r²SCAN+U run on PuLaNa2O6 [#14] finished: avg. Bader charge (Na) = 0.89 e, avg. Bader charge (La) = 2.19 e, avg. Bader charge (Pu) = 2.76 e, avg. Bader charge (O) = -1.12 e
r2SCAN run on CaPdZnGa [R3m] finished: hyperbolic bandwidth = 0.00 eV, average imaginary part of the interband relative permittivity (800–2500 nm) = 25
r²SCAN shifted to the HSE06 gap with spin–orbit coupling run on rhombohedral antimony triiodide [#148] finished: computed energy difference ΔE (absorption onset minus band gap) = 0.08 eV, absorption threshold for vertical transitions at α = 10 μm⁻¹ = 2.34 eV, direct-transition absorption coefficient α(589 nm) = 0.00 per μm, limiting efficiency of a 0.5-micrometre-thick solar cell based on the direct absorption spectrum = 16.5 %
r2SCAN run on Al2Cu4Ba3 [#12] finished: reflectivity for light of wavelength 450 nm = 50 %, reflectivity for light of wavelength 550 nm = 60 %, reflectivity for light of wavelength 633 nm = 59 %, reflectivity for light of wavelength 650 nm = 59 %
r2SCAN run on Cu2Pd2Cr [#12] finished: abs(C_Q) for Pd = 50.0 MHz, highest Pd NQR frequency = 14.8 MHz, Cu-site V_zz = -0.73 ×10²¹ V/m², η of the EFG at Cu = 0.63, abs(C_Q) for Cu = 3.91 MHz, highest Cu NQR frequency = 2.08 MHz
r²SCAN+U run on Sn3Mn3Te2O16 [#8] finished: rate of change of the band gap with pressure = -10.8 meV/GPa, computed hydrostatic deformation potential of the gap (dE_g/dlnV) = 1.21 eV, computed slope of the minimum direct gap vs. ln(V/V_0) = 1.05 eV, volume scaling exponent of the magnetic moment = 0.15, modulus of hydrostatic compression = 111 GPa
r2SCAN run on LaPd9In2 [P4/mmm] finished: density of states at the Fermi energy = 0.54 per eV per atom
r2SCAN run on OsAg3Li2O6 [#12] finished: enthalpy of formation = -1.1 eV atom⁻¹